Simulation summary

Compound & Symmetry & Theory & Remark & Result \\
\hline
LiAg$_3$I$_4$ & I-42m & r2SCAN & - & hole mass (harmonic mean over directions) 0.615 m_e \\
BiSeI & P6$_3$mc & vdW-DF-cx & - & hole mass (harmonic mean over directions) 0.900 m_e; shear modulus (Hill average) 13.49 GPa; Young's modulus (Hill average) 34.31 GPa; elastic constant C11 51.71 GPa; elastic constant C12 21.34 GPa \\
ZrAs2O6F2 & P-3m1 & GAM & doubtful & hole mass (harmonic mean over directions) 2.469 m_e \\
HfRuAl$_2$ & F-43m & r2SCAN & doubtful: the gap is so narrow that the bands may be inverted & hole mass (harmonic mean over directions) 0.457 m_e \\
LiGaS$_2$ & I-42d & EV93 & - & hole mass (harmonic mean over directions) 0.710 m_e \\
SnSi$_5$ & I-4m2 & WC & doubtful: the gap is so narrow that the bands may be inverted & hole mass (harmonic mean over directions) 0.175 m_e \\
Be$_2$Mg$_2$OTe$_3$ & P-4m2 & PBEsol & - & hole mass (harmonic mean over directions) 0.424 m_e \\
CsKPdC$_2$ & P3m1 & LDA & - & hole mass (harmonic mean over directions) 0.591 m_e; shear modulus (Hill average) 14.03 GPa; Young's modulus (Hill average) 37.65 GPa; elastic constant C11 36.96 GPa; elastic constant C12 22.96 GPa \\